Within r²SCAN, an O atom (bonded to 1 In and 2 Ga; 3.99 Å from the defect) at an O vacancy holding two H (charge +2; as one H on metal and a hydroxyl; the missing O was bonded to 2 Ga and 2 Zn; nearest metals Zn at 1.5 Å, Ga at 1.9 Å, Zn at 2.2 Å, Ga at 2.3 Å and Ga at 3.3 Å) in a-In–Ga–Zn–O with cation ratio In:Ga:Zn = 1:3:2 (remark: not checked against measurements; a learned potential made the glass; without the cell's charged background, about 0.2 eV higher per unit of positive charge; with the core hole its sign may differ) is found to have an initial-state O 1s binding-energy shift (relative to its element's mean in the defect-free film) of 0.51 eV and an initial-state O 1s binding-energy shift (relative to the same atom without the defect) of 0.00 eV.

Within r²SCAN, an O atom (bonded to 2 Ga and 2 Zn; 3.70 Å from the defect) at an O vacancy holding one H (charge -1; as H on metal; the missing O was bonded to 2 Ga and 1 Zn; nearest metals Ga at 1.6 Å, Zn at 1.8 Å, Ga at 3.1 Å, Zn at 3.4 Å and Ga at 3.5 Å) in a-Ga-Zn-O (cation ratio Ga:Zn = 2:1) (remark: not checked against measurements; a learned potential made the glass; metals trap two of the electrons; without the cell's charged background, about 0.2 eV higher per unit of positive charge; with the core hole its sign may differ) is found to have an initial-state O 1s binding-energy shift (relative to its element's mean in the defect-free film) of -0.24 eV and an initial-state O 1s binding-energy shift (relative to the same atom without the defect) of -0.06 eV.

An O atom (bonded to 3 Zn; 3.91 Å from the defect) at an O vacancy holding one H (charge +1; as H on metal; the missing O was bonded to 1 Ga and 2 Zn; nearest metals Ga at 1.8 Å, Zn at 1.9 Å, Zn at 2.4 Å, Zn at 3.3 Å and Zn at 3.6 Å) in a-Ga-Zn-O (cation ratio Ga:Zn = 1:5) was studied in r²SCAN (remark: not checked against measurements; a learned potential made the glass; without the cell's charged background, about 0.2 eV higher per unit of positive charge; with the core hole its sign may differ), where its initial-state O 1s binding-energy shift (relative to its element's mean in the defect-free film) equals -0.48 eV and its initial-state O 1s binding-energy shift (relative to the same atom without the defect) equals 0.03 eV.

Within r²SCAN, an O atom (bonded to 2 In and 2 Zn; 2.98 Å from the defect) at an O vacancy with one H 2.2 Å away (charge -1; as H on metal; the missing O was bonded to 1 In, 1 Ga and 1 Zn; the metals nearest to the vacant site are In at 1.6 Å, Ga at 1.7 Å, Zn at 2.5 Å, Zn at 2.7 Å and Ga at 3.7 Å) in amorphous InGaZnO4 (remark: not checked against measurements; a learned potential made the glass; metals trap two of the electrons, and in HSE06 such forms are almost never as stable as charge +1; without the cell's charged background, about 0.2 eV higher per unit of positive charge; with the core hole its sign may differ) is found to have an initial-state O 1s binding-energy shift (relative to its element's mean in the defect-free film) of 0.43 eV and an initial-state O 1s binding-energy shift (relative to the same atom without the defect) of -0.01 eV.

Within r²SCAN, an O atom (bonded to 4 In; 3.10 Å from the defect) at interstitial H (charge -1; as a hydroxyl; nearest metals In at 2.4 Å, In at 2.6 Å, In at 2.6 Å, In at 2.9 Å and In at 2.9 Å) in amorphous In2O3 (remark: not checked against measurements; a learned potential made the glass; it may ionize in a larger cell; metals trap two of the electrons, and in HSE06 such forms are almost never as stable as charge +1; includes a lasting rearrangement of the glass; without the cell's charged background, about 0.2 eV higher per unit of positive charge; with the core hole its sign may differ) is found to have an initial-state O 1s binding-energy shift (relative to its element's mean in the defect-free film) of 0.00 eV and an initial-state O 1s binding-energy shift (relative to the same atom without the defect) of -0.12 eV.

Within r²SCAN, an O atom (bonded to 3 In and 1 Ga; 3.00 Å from the defect) at an O vacancy holding two H (charge +2; as one H on metal and a hydroxyl; the missing O was bonded to 2 In and 1 Ga; nearest metals Ga at 1.9 Å, In at 2.2 Å, In at 2.2 Å, In at 3.4 Å and In at 3.7 Å) in a-In-Ga-O (cation ratio In:Ga = 2:1) (remark: not checked against measurements; a learned potential made the glass; without the cell's charged background, about 0.2 eV higher per unit of positive charge; with the core hole its sign may differ) is found to have an initial-state O 1s binding-energy shift (relative to its element's mean in the defect-free film) of 0.75 eV and an initial-state O 1s binding-energy shift (relative to the same atom without the defect) of 0.18 eV.

An O atom (bonded to 3 In and 1 Ga; 2.70 Å from the defect) at an O vacancy (charge +2; the missing O was bonded to 1 In and 2 Ga; nearest metals Ga at 1.7 Å, Ga at 2.2 Å, In at 2.3 Å, Zn at 3.1 Å and In at 3.3 Å) in a-In–Ga–Zn–O with cation ratio In:Ga:Zn = 2:1:1 was studied in r²SCAN (remark: not checked against measurements; a learned potential made the glass; includes a lasting rearrangement of the glass; without the cell's charged background, about 0.2 eV higher per unit of positive charge; with the core hole its sign may differ), where its initial-state O 1s binding-energy shift (relative to its element's mean in the defect-free film) equals 0.01 eV and its initial-state O 1s binding-energy shift (relative to the same atom without the defect) equals 0.20 eV.

An O atom (bonded to 1 In, 1 Ga and 1 Zn; to 1 In, 1 Ga and 2 Zn without the defect; 2.60 Å from the defect) at an O vacancy (charge 0; the missing O was bonded to 3 In; nearest metals In at 1.9 Å, In at 1.9 Å, In at 2.3 Å, Zn at 3.5 Å and Zn at 3.5 Å) in a-In–Ga–Zn–O with cation ratio In:Ga:Zn = 3:1:2 was studied in r²SCAN (remark: not checked against measurements; a learned potential made the glass; with the core hole its sign may differ), where its initial-state O 1s binding-energy shift (relative to its element's mean in the defect-free film) equals 0.74 eV and its initial-state O 1s binding-energy shift (relative to the same atom without the defect) equals 0.08 eV.

Within r²SCAN, an O atom (bonded to 3 In and 1 Ga; 3.03 Å from the defect) at an O vacancy (charge 0; the missing O was bonded to 4 In; nearest metals In at 1.5 Å, In at 2.2 Å, In at 2.2 Å, In at 2.5 Å and In at 3.7 Å) in a-In-Ga-O (cation ratio In:Ga = 3:1) (remark: not checked against measurements; a learned potential made the glass; with the core hole its sign may differ) is found to have an initial-state O 1s binding-energy shift (relative to its element's mean in the defect-free film) of 0.43 eV and an initial-state O 1s binding-energy shift (relative to the same atom without the defect) of 0.00 eV.

Within r²SCAN, an O atom (bonded to 2 Ga and 1 Zn; 3.33 Å from the defect) at an O vacancy holding one H (charge -1; as H on metal; the missing O was bonded to 4 Zn; nearest metals Zn at 1.8 Å, Zn at 1.8 Å, Zn at 2.0 Å, Zn at 2.2 Å and Ga at 3.1 Å) in a-Ga-Zn-O (cation ratio Ga:Zn = 1:2) (remark: not checked against measurements; a learned potential made the glass; it may ionize in a larger cell; metals trap two of the electrons, and in HSE06 such forms are almost never as stable as charge +1; without the cell's charged background, about 0.2 eV higher per unit of positive charge; with the core hole its sign may differ) is found to have an initial-state O 1s binding-energy shift (relative to its element's mean in the defect-free film) of -0.47 eV and an initial-state O 1s binding-energy shift (relative to the same atom without the defect) of -0.04 eV.

An O atom (bonded to 4 In; 2.95 Å from the defect) at interstitial H (charge -1; as a hydroxyl; nearest metals Zn at 2.5 Å, In at 2.6 Å, In at 2.6 Å, In at 2.7 Å and In at 3.1 Å) in a-In-Zn-O (cation ratio In:Zn = 5:1) was studied in r²SCAN (remark: not checked against measurements; a learned potential made the glass; it may ionize in a larger cell; metals trap two of the electrons, and in HSE06 such forms are almost never as stable as charge +1; includes a lasting rearrangement of the glass; without the cell's charged background, about 0.2 eV higher per unit of positive charge; with the core hole its sign may differ), where its initial-state O 1s binding-energy shift (relative to its element's mean in the defect-free film) equals 0.09 eV and its initial-state O 1s binding-energy shift (relative to the same atom without the defect) equals -0.12 eV.

An O atom (bonded to 3 In; to 4 In without the defect; 1.54 Å from the defect) at an O vacancy holding two H (charge +2; as one H on metal and a hydroxyl; the missing O was bonded to 2 In and 2 Zn; nearest metals In at 1.9 Å, Zn at 2.1 Å, Zn at 2.2 Å, In at 2.6 Å and Zn at 3.7 Å) in a-In–Ga–Zn–O with cation ratio In:Ga:Zn = 5:1:3 was studied in r²SCAN (remark: not checked against measurements; a learned potential made the glass; without the cell's charged background, about 0.2 eV higher per unit of positive charge; with the core hole its sign may differ), where its initial-state O 1s binding-energy shift (relative to its element's mean in the defect-free film) equals 0.04 eV and its initial-state O 1s binding-energy shift (relative to the same atom without the defect) equals 0.19 eV.

An O atom (bonded to 3 Ga; to 2 Ga without the defect; 3.30 Å from the defect) at interstitial H (charge -1; as a hydroxyl; nearest metals Ga at 2.3 Å, Ga at 2.5 Å, Ga at 2.6 Å, Ga at 2.7 Å and Ga at 2.9 Å) in a-In-Ga-O (cation ratio In:Ga = 1:5) was studied in r²SCAN (remark: not checked against measurements; a learned potential made the glass; metals trap two of the electrons, and in HSE06 such forms are almost never as stable as charge +1; includes a lasting rearrangement of the glass; without the cell's charged background, about 0.2 eV higher per unit of positive charge; with the core hole its sign may differ), where its initial-state O 1s binding-energy shift (relative to its element's mean in the defect-free film) equals -0.71 eV and its initial-state O 1s binding-energy shift (relative to the same atom without the defect) equals 0.08 eV.

Within r²SCAN, an O atom (bonded to 2 In and 1 Zn; 3.12 Å from the defect) at an O vacancy (charge +2; the missing O was bonded to 2 In and 1 Zn; nearest metals Zn at 2.1 Å, In at 2.4 Å, In at 2.8 Å, Zn at 3.1 Å and Zn at 3.1 Å) in a-In–Ga–Zn–O with cation ratio In:Ga:Zn = 2:1:3 (remark: not checked against measurements; a learned potential made the glass; includes a lasting rearrangement of the glass; without the cell's charged background, about 0.2 eV higher per unit of positive charge; with the core hole its sign may differ) is found to have an initial-state O 1s binding-energy shift (relative to its element's mean in the defect-free film) of 0.52 eV and an initial-state O 1s binding-energy shift (relative to the same atom without the defect) of 0.28 eV.

Within r²SCAN, an O atom (bonded to 2 In and 2 Zn; 2.30 Å from the defect) at an O vacancy holding two H (charge +2; as one H on metal and a hydroxyl; the missing O was bonded to 2 In and 2 Zn; nearest metals Zn at 1.9 Å, In at 2.4 Å, Zn at 2.7 Å, In at 2.7 Å and Zn at 3.1 Å) in a-In-Zn-O (cation ratio In:Zn = 1:2) (remark: not checked against measurements; a learned potential made the glass; without the cell's charged background, about 0.2 eV higher per unit of positive charge; with the core hole its sign may differ) is found to have an initial-state O 1s binding-energy shift (relative to its element's mean in the defect-free film) of 0.58 eV and an initial-state O 1s binding-energy shift (relative to the same atom without the defect) of 0.26 eV.

An O atom (bonded to 4 In; 3.10 Å from the defect) at an O vacancy holding one H (charge -1; as H on metal; the missing O was bonded to 3 In; nearest metals In at 2.0 Å, In at 2.1 Å, In at 2.3 Å, In at 3.1 Å and In at 3.3 Å) in a-In–Ga–Zn–O with cation ratio In:Ga:Zn = 4:1:1 was studied in r²SCAN (remark: not checked against measurements; a learned potential made the glass; metals trap two of the electrons, and in HSE06 such forms are almost never as stable as charge +1; includes a lasting rearrangement of the glass; without the cell's charged background, about 0.2 eV higher per unit of positive charge; with the core hole its sign may differ), where its initial-state O 1s binding-energy shift (relative to its element's mean in the defect-free film) equals 0.16 eV and its initial-state O 1s binding-energy shift (relative to the same atom without the defect) equals 0.00 eV.

Within r²SCAN, an O atom (bonded to 1 Ga and 3 Zn; 3.35 Å from the defect) at interstitial H (charge -1; as a hydroxyl; nearest metals Zn at 2.3 Å, Zn at 2.5 Å, Zn at 2.6 Å, Zn at 2.6 Å and Ga at 2.8 Å) in a-Ga-Zn-O (cation ratio Ga:Zn = 1:1) (remark: not checked against measurements; a learned potential made the glass; metals trap two of the electrons; without the cell's charged background, about 0.2 eV higher per unit of positive charge; with the core hole its sign may differ) is found to have an initial-state O 1s binding-energy shift (relative to its element's mean in the defect-free film) of 0.01 eV and an initial-state O 1s binding-energy shift (relative to the same atom without the defect) of -0.32 eV.

Within r²SCAN, an O atom (bonded to 4 Zn; 3.40 Å from the defect) at interstitial H (charge -1; as H on metal; nearest metals Zn at 1.6 Å, Zn at 1.7 Å, Zn at 2.9 Å, Zn at 3.1 Å and Zn at 3.2 Å) in a-In–Ga–Zn–O with cation ratio In:Ga:Zn = 1:3:6 (remark: not checked against measurements; a learned potential made the glass; usually not the lowest form at this charge; includes a lasting rearrangement of the glass; without the cell's charged background, about 0.2 eV higher per unit of positive charge; with the core hole its sign may differ) is found to have an initial-state O 1s binding-energy shift (relative to its element's mean in the defect-free film) of -0.10 eV and an initial-state O 1s binding-energy shift (relative to the same atom without the defect) of 0.08 eV.

An O atom (bonded to 1 In and 2 Ga; 2.86 Å from the defect) at interstitial H (charge -1; as a hydroxyl; nearest metals Ga at 2.4 Å, Ga at 2.5 Å, In at 2.6 Å, Ga at 2.8 Å and In at 3.2 Å) in a-In–Ga–Zn–O with cation ratio In:Ga:Zn = 2:3:1 was studied in r²SCAN (remark: not checked against measurements; a learned potential made the glass; the structure isn't a minimum in HSE06; metals trap two of the electrons, and in HSE06 such forms are almost never as stable as charge +1; without the cell's charged background, about 0.2 eV higher per unit of positive charge; with the core hole its sign may differ), where its initial-state O 1s binding-energy shift (relative to its element's mean in the defect-free film) equals -0.01 eV and its initial-state O 1s binding-energy shift (relative to the same atom without the defect) equals -0.10 eV.

An O atom (bonded to 1 In and 3 Zn; 2.31 Å from the defect) at an O vacancy (charge 0; the missing O was bonded to 1 Ga and 3 Zn; nearest metals Zn at 1.2 Å, Ga at 1.9 Å, Zn at 2.3 Å, Zn at 2.6 Å and Zn at 3.6 Å) in a-In–Ga–Zn–O with cation ratio In:Ga:Zn = 2:1:2 was studied in r²SCAN (remark: not checked against measurements; a learned potential made the glass; with the core hole its sign may differ), where its initial-state O 1s binding-energy shift (relative to its element's mean in the defect-free film) equals 0.12 eV and its initial-state O 1s binding-energy shift (relative to the same atom without the defect) equals 0.31 eV.

An O atom (bonded to 2 Ga and 1 Zn; 3.06 Å from the defect) at interstitial H (charge +1; as a hydroxyl; nearest metals Ga at 2.3 Å, Zn at 2.3 Å, Ga at 2.7 Å, Ga at 3.0 Å and Ga at 3.6 Å) in a-Ga-Zn-O (cation ratio Ga:Zn = 5:1) was studied in r²SCAN (remark: not checked against measurements; a learned potential made the glass; without the cell's charged background, about 0.2 eV higher per unit of positive charge; with the core hole its sign may differ), where its initial-state O 1s binding-energy shift (relative to its element's mean in the defect-free film) equals -0.13 eV and its initial-state O 1s binding-energy shift (relative to the same atom without the defect) equals -0.18 eV.

An O atom (bonded to 2 In and 1 Ga; 3.75 Å from the defect) at an O vacancy (charge +2; the missing O was bonded to 1 In and 2 Ga; nearest metals Ga at 2.4 Å, In at 2.5 Å, Ga at 2.5 Å, In at 3.1 Å and Ga at 3.6 Å) in amorphous In-Ga oxide (In:Ga = 1:2) was studied in r²SCAN (remark: not checked against measurements; a learned potential made the glass; includes a lasting rearrangement of the glass; without the cell's charged background, about 0.2 eV higher per unit of positive charge; with the core hole its sign may differ), where its initial-state O 1s binding-energy shift (relative to its element's mean in the defect-free film) equals 0.00 eV and its initial-state O 1s binding-energy shift (relative to the same atom without the defect) equals 0.25 eV.

An O atom (bonded to 4 In; 2.74 Å from the defect) at an O vacancy (charge +2; the missing O was bonded to 3 In; nearest metals In at 2.0 Å, In at 2.5 Å, In at 3.4 Å, In at 3.5 Å and In at 3.7 Å) in a-In-Zn-O (cation ratio In:Zn = 2:1) was studied in r²SCAN (remark: not checked against measurements; a learned potential made the glass; without the cell's charged background, about 0.2 eV higher per unit of positive charge; with the core hole its sign may differ), where its initial-state O 1s binding-energy shift (relative to its element's mean in the defect-free film) equals 0.35 eV and its initial-state O 1s binding-energy shift (relative to the same atom without the defect) equals 0.20 eV.

Within r²SCAN, an O atom (bonded to 3 In and 1 Zn; 3.49 Å from the defect) at an O vacancy (charge +2; the missing O was bonded to 4 In; nearest metals In at 2.3 Å, In at 2.5 Å, In at 2.5 Å, In at 3.1 Å and In at 3.6 Å) in a-In–Ga–Zn–O with cation ratio In:Ga:Zn = 10:1:1 (remark: not checked against measurements; a learned potential made the glass; without the cell's charged background, about 0.2 eV higher per unit of positive charge; with the core hole its sign may differ) is found to have an initial-state O 1s binding-energy shift (relative to its element's mean in the defect-free film) of 0.55 eV and an initial-state O 1s binding-energy shift (relative to the same atom without the defect) of 0.15 eV.